Within r2SCAN + T-matrix and Boltzmann transport, a chromium dopant on a silicon site (CrSi) in 3C-SiC (neutral, 2 unpaired electrons, 1e20 defects/cm³) (remark: this method missed its lab check; leaves out scattering by the defect's spin or reorientation; may not be converged in the phonon mesh) is found to have a lattice thermal conductivity κL at 200 K of 452 W/(m K), a lattice thermal conductivity κL at 400 K of 216 W/(m K) and a lattice thermal conductivity κL at 600 K of 146 W/(m K).